{"formula": "tetragonal Sr4OF6", "sg": "P42/nmc, no. 137", "xc": "r2SCAN", "electron density-of-states effective mass [mₑ]": 0.56, "effective density of states at the conduction band edge at 300 K [cm^-3]": 1e+19, "gap to the next-higher conduction band [eV]": 1.04, "hole DOS effective mass [mₑ]": 42, "effective density of states for holes at T = 300 K [cm^-3]": 6.9e+21, "energy separation ΔE to the next valence band [eV]": 0.00}
{"formula": "monoclinic Na2LaPuS4", "sg": "P2/m, no. 10", "xc": "r2SCAN", "electron density-of-states effective mass [mₑ]": 8.7, "effective density of states at the conduction band edge at 300 K [cm^-3]": 6.4e+20, "energy separation to the next conduction band of the same spin [eV]": 0.15, "energy offset to the CBM of the other spin channel [eV]": 0.87, "valence-band hole effective mass [mₑ]": 3.6, "hole DOS effective mass [mₑ]": 4.3}
{"formula": "rhombohedral RaPbF6", "sg": "R-3, no. 148", "xc": "r2SCAN", "electron density-of-states effective mass [mₑ]": 0.75, "effective density of states at the conduction band edge at 300 K [cm^-3]": 1.6e+19, "valence-band hole effective mass [mₑ]": 7.7, "hole DOS effective mass [mₑ]": 28, "effective density of states for holes at T = 300 K [cm^-3]": 3.7e+21, "energy separation ΔE to the next valence band [eV]": 0.00}
{"formula": "monoclinic Sr3CuMnO6", "sg": "C2/c, no. 15", "xc": "r2SCAN+U", "electron density-of-states effective mass [mₑ]": 9.8, "effective density of states at the conduction band edge at 300 K [cm^-3]": 7.7e+20, "energy separation to the next conduction band of the same spin [eV]": 0.70, "valence-band hole effective mass [mₑ]": 10, "hole DOS effective mass [mₑ]": 13, "effective density of states for holes at T = 300 K [cm^-3]": 1.2e+21}
{"formula": "rhombohedral K3La3SnS8", "sg": "R-3m, no. 166", "xc": "r2SCAN+rVV10", "electron density-of-states effective mass [mₑ]": 0.49, "effective density of states at the conduction band edge at 300 K [cm^-3]": 8.7e+18, "gap to the next-higher conduction band [eV]": 1.94, "valence-band hole effective mass [mₑ]": 2.1, "hole DOS effective mass [mₑ]": 4.1, "effective density of states for holes at T = 300 K [cm^-3]": 2.1e+20}
{"formula": "triclinic C22H30CoN12O8", "sg": "P-1, no. 2", "xc": "r2SCAN+rVV10", "electron density-of-states effective mass [mₑ]": 13, "effective density of states at the conduction band edge at 300 K [cm^-3]": 1.2e+21, "energy separation to the next conduction band of the same spin [eV]": 0.51, "energy offset to the CBM of the other spin channel [eV]": 0.51, "hole DOS effective mass [mₑ]": 10, "effective density of states for holes at T = 300 K [cm^-3]": 8.3e+20}
{"formula": "monoclinic BaP2O6", "sg": "P21/c, no. 14", "xc": "r2SCAN", "electron density-of-states effective mass [mₑ]": 0.50, "effective density of states at the conduction band edge at 300 K [cm^-3]": 9e+18, "gap to the next-higher conduction band [eV]": 1.13, "valence-band hole effective mass [mₑ]": 12, "hole DOS effective mass [mₑ]": 11, "effective density of states for holes at T = 300 K [cm^-3]": 8.7e+20}
{"formula": "BaPaMoO6", "sg": "P-31c", "xc": "r2SCAN", "electron density-of-states effective mass [mₑ]": 2.3, "effective density of states at the conduction band edge at 300 K [cm^-3]": 8.8e+19, "energy separation to the next conduction band of the same spin [eV]": 0.00, "energy offset to the CBM of the other spin channel [eV]": 0.40, "valence-band hole effective mass [mₑ]": 22, "hole DOS effective mass [mₑ]": 10}
{"formula": "orthorhombic Cs2SrBrCl3", "sg": "Immm, no. 71", "xc": "r2SCAN+rVV10", "electron density-of-states effective mass [mₑ]": 0.44, "effective density of states at the conduction band edge at 300 K [cm^-3]": 7.4e+18, "gap to the next-higher conduction band [eV]": 0.58, "valence-band hole effective mass [mₑ]": 10, "hole DOS effective mass [mₑ]": 11, "effective density of states for holes at T = 300 K [cm^-3]": 9.8e+20}
{"formula": "orthorhombic CaCl2", "sg": "Pnnm, no. 58", "xc": "r2SCAN+rVV10", "electron density-of-states effective mass [mₑ]": 0.96, "effective density of states at the conduction band edge at 300 K [cm^-3]": 2.4e+19, "gap to the next-higher conduction band [eV]": 0.28, "valence-band hole effective mass [mₑ]": 3.8, "hole DOS effective mass [mₑ]": 7.4, "effective density of states for holes at T = 300 K [cm^-3]": 5e+20}
{"formula": "KHF2", "sg": "R-3m", "xc": "r2SCAN", "electron density-of-states effective mass [mₑ]": 0.66, "effective density of states at the conduction band edge at 300 K [cm^-3]": 1.3e+19, "gap to the next-higher conduction band [eV]": 4.14, "valence-band hole effective mass [mₑ]": 8.4, "hole DOS effective mass [mₑ]": 19, "effective density of states for holes at T = 300 K [cm^-3]": 2.1e+21}
{"formula": "monoclinic NaGd(NH2)4", "sg": "C2/c, no. 15", "xc": "r2SCAN", "electron density-of-states effective mass [mₑ]": 0.47, "effective density of states at the conduction band edge at 300 K [cm^-3]": 8.1e+18, "energy separation to the next conduction band of the same spin [eV]": 0.80, "valence-band hole effective mass [mₑ]": 6.9, "hole DOS effective mass [mₑ]": 8.1, "effective density of states for holes at T = 300 K [cm^-3]": 5.8e+20}
{"formula": "(PCl4)(ICl2)", "sg": "P-421m", "xc": "r2SCAN+rVV10", "electron density-of-states effective mass [mₑ]": 2.5, "effective density of states at the conduction band edge at 300 K [cm^-3]": 1e+20, "gap to the next-higher conduction band [eV]": 0.24, "valence-band hole effective mass [mₑ]": 16, "hole DOS effective mass [mₑ]": 21, "effective density of states for holes at T = 300 K [cm^-3]": 2.4e+21}
{"formula": "tetragonal CuMg30FeO32", "sg": "P4/mmm, no. 123", "xc": "r2SCAN+U", "electron density-of-states effective mass [mₑ]": 12, "effective density of states at the conduction band edge at 300 K [cm^-3]": 1.1e+21, "energy separation to the next conduction band of the same spin [eV]": 3.24, "energy offset to the CBM of the other spin channel [eV]": 3.18, "hole DOS effective mass [mₑ]": 13, "effective density of states for holes at T = 300 K [cm^-3]": 1.2e+21}
{"formula": "triclinic C14H17NO3", "sg": "P-1, no. 2", "xc": "r2SCAN+rVV10", "electron density-of-states effective mass [mₑ]": 4.7, "effective density of states at the conduction band edge at 300 K [cm^-3]": 2.5e+20, "gap to the next-higher conduction band [eV]": 0.08, "valence-band hole effective mass [mₑ]": 4.8, "hole DOS effective mass [mₑ]": 3.7, "effective density of states for holes at T = 300 K [cm^-3]": 1.8e+20}
{"formula": "orthorhombic C22H14Br2N2", "sg": "Pnc2, no. 30", "xc": "r2SCAN+rVV10", "electron density-of-states effective mass [mₑ]": 12, "effective density of states at the conduction band edge at 300 K [cm^-3]": 9.8e+20, "gap to the next-higher conduction band [eV]": 0.00, "valence-band hole effective mass [mₑ]": 4.5, "hole DOS effective mass [mₑ]": 3.5, "effective density of states for holes at T = 300 K [cm^-3]": 1.6e+20}
{"formula": "KLiFe2Cl8", "sg": "C2/m", "xc": "r2SCAN+U+rVV10", "electron density-of-states effective mass [mₑ]": 16, "effective density of states at the conduction band edge at 300 K [cm^-3]": 1.7e+21, "energy separation to the next conduction band of the same spin [eV]": 0.00, "valence-band hole effective mass [mₑ]": 4.7, "hole DOS effective mass [mₑ]": 5.6, "effective density of states for holes at T = 300 K [cm^-3]": 3.3e+20}
{"formula": "hexagonal BaCuAs", "sg": "P-6m2, no. 187", "xc": "r2SCAN+rVV10", "electron density-of-states effective mass [mₑ]": 10, "effective density of states at the conduction band edge at 300 K [cm^-3]": 8.1e+20, "gap to the next-higher conduction band [eV]": 1.47, "valence-band hole effective mass [mₑ]": 0.27, "hole DOS effective mass [mₑ]": 0.53, "effective density of states for holes at T = 300 K [cm^-3]": 9.7e+18}
{"formula": "Zn3V2O8", "sg": "Cmce", "xc": "r2SCAN", "electron density-of-states effective mass [mₑ]": 10, "effective density of states at the conduction band edge at 300 K [cm^-3]": 8.1e+20, "gap to the next-higher conduction band [eV]": 0.01, "valence-band hole effective mass [mₑ]": 1.9, "hole DOS effective mass [mₑ]": 2.0, "effective density of states for holes at T = 300 K [cm^-3]": 7e+19}
{"formula": "triclinic Ac2AuIrO8", "sg": "P-1, no. 2", "xc": "r2SCAN", "electron density-of-states effective mass [mₑ]": 2.5, "effective density of states at the conduction band edge at 300 K [cm^-3]": 1e+20, "energy separation to the next conduction band of the same spin [eV]": 0.27, "valence-band hole effective mass [mₑ]": 3.0, "hole DOS effective mass [mₑ]": 4.8, "effective density of states for holes at T = 300 K [cm^-3]": 2.6e+20}
{"formula": "MgBr2·4H2O", "sg": "P21/c", "xc": "r2SCAN+rVV10", "electron density-of-states effective mass [mₑ]": 0.39, "effective density of states at the conduction band edge at 300 K [cm^-3]": 6e+18, "gap to the next-higher conduction band [eV]": 2.28, "valence-band hole effective mass [mₑ]": 2.3, "hole DOS effective mass [mₑ]": 3.3, "effective density of states for holes at T = 300 K [cm^-3]": 1.5e+20}
{"formula": "orthorhombic InNbF5", "sg": "Imma, no. 74", "xc": "r2SCAN", "electron density-of-states effective mass [mₑ]": 16, "effective density of states at the conduction band edge at 300 K [cm^-3]": 1.6e+21, "energy separation to the next conduction band of the same spin [eV]": 0.41, "valence-band hole effective mass [mₑ]": 10, "hole DOS effective mass [mₑ]": 13, "effective density of states for holes at T = 300 K [cm^-3]": 1.1e+21}
{"formula": "cubic Tl4Pa3SbO12", "sg": "Im-3m, no. 229", "xc": "r2SCAN", "electron density-of-states effective mass [mₑ]": 3.2, "effective density of states at the conduction band edge at 300 K [cm^-3]": 1.4e+20, "gap to the next-higher conduction band [eV]": 0.00, "valence-band hole effective mass [mₑ]": 0.79, "hole DOS effective mass [mₑ]": 1.9, "effective density of states for holes at T = 300 K [cm^-3]": 6.4e+19}
{"formula": "Cs3Sm3ZrS8", "sg": "R-3m", "xc": "r2SCAN+rVV10", "electron density-of-states effective mass [mₑ]": 0.62, "effective density of states at the conduction band edge at 300 K [cm^-3]": 1.2e+19, "gap to the next-higher conduction band [eV]": 0.30, "valence-band hole effective mass [mₑ]": 0.93, "hole DOS effective mass [mₑ]": 2.1, "effective density of states for holes at T = 300 K [cm^-3]": 7.7e+19}
{"formula": "trigonal MgZnMnF6", "sg": "P-31c, no. 163", "xc": "r2SCAN+U", "electron density-of-states effective mass [mₑ]": 0.53, "effective density of states at the conduction band edge at 300 K [cm^-3]": 9.6e+18, "energy separation to the next conduction band of the same spin [eV]": 1.67, "hole DOS effective mass [mₑ]": 39, "effective density of states for holes at T = 300 K [cm^-3]": 6.2e+21, "ΔE to next VB (same spin) [eV]": 0.00}
{"formula": "orthorhombic Ca2VO4", "sg": "Pbam, no. 55", "xc": "r2SCAN+U", "electron density-of-states effective mass [mₑ]": 9.7, "effective density of states at the conduction band edge at 300 K [cm^-3]": 7.6e+20, "energy separation to the next conduction band of the same spin [eV]": 0.00, "energy offset to the CBM of the other spin channel [eV]": 0.67, "valence-band hole effective mass [mₑ]": 2.7, "hole DOS effective mass [mₑ]": 6.9}
{"formula": "monoclinic RhPSe", "sg": "P21/c, no. 14", "xc": "r2SCAN", "electron density-of-states effective mass [mₑ]": 1.3, "effective density of states at the conduction band edge at 300 K [cm^-3]": 3.6e+19, "gap to the next-higher conduction band [eV]": 0.00, "valence-band hole effective mass [mₑ]": 0.33, "hole DOS effective mass [mₑ]": 0.62, "effective density of states for holes at T = 300 K [cm^-3]": 1.2e+19}
{"formula": "hexagonal Ba3NdRu2O9", "sg": "P63/mmc, no. 194", "xc": "r2SCAN", "electron density-of-states effective mass [mₑ]": 2.3, "effective density of states at the conduction band edge at 300 K [cm^-3]": 8.8e+19, "energy separation to the next conduction band of the same spin [eV]": 0.03, "valence-band hole effective mass [mₑ]": 12, "hole DOS effective mass [mₑ]": 11, "effective density of states for holes at T = 300 K [cm^-3]": 9.6e+20}
{"formula": "monoclinic CsTiI3", "sg": "C2/c, no. 15", "xc": "r2SCAN+U+rVV10", "electron density-of-states effective mass [mₑ]": 4.7, "effective density of states at the conduction band edge at 300 K [cm^-3]": 2.6e+20, "energy separation to the next conduction band of the same spin [eV]": 0.00, "valence-band hole effective mass [mₑ]": 5.1, "hole DOS effective mass [mₑ]": 7.7, "effective density of states for holes at T = 300 K [cm^-3]": 5.3e+20}
{"formula": "wolframite-type NiMoO4", "xc": "r2SCAN+U", "electron density-of-states effective mass [mₑ]": 3.2, "effective density of states at the conduction band edge at 300 K [cm^-3]": 1.5e+20, "energy separation to the next conduction band of the same spin [eV]": 0.05, "valence-band hole effective mass [mₑ]": 4.1, "hole DOS effective mass [mₑ]": 7.7, "effective density of states for holes at T = 300 K [cm^-3]": 5.4e+20}
{"formula": "FeSi-type OsSi", "xc": "r2SCAN", "electron density-of-states effective mass [mₑ]": 11, "effective density of states at the conduction band edge at 300 K [cm^-3]": 8.6e+20, "gap to the next-higher conduction band [eV]": 0.00, "valence-band hole effective mass [mₑ]": 1.0, "hole DOS effective mass [mₑ]": 3.4, "effective density of states for holes at T = 300 K [cm^-3]": 1.6e+20}
{"formula": "monoclinic Cs2LiNiF6", "sg": "C2/m, no. 12", "xc": "r2SCAN+U", "electron density-of-states effective mass [mₑ]": 12, "effective density of states at the conduction band edge at 300 K [cm^-3]": 1.1e+21, "energy offset to the CBM of the other spin channel [eV]": 1.39, "valence-band hole effective mass [mₑ]": 24, "hole DOS effective mass [mₑ]": 11, "effective density of states for holes at T = 300 K [cm^-3]": 9.2e+20}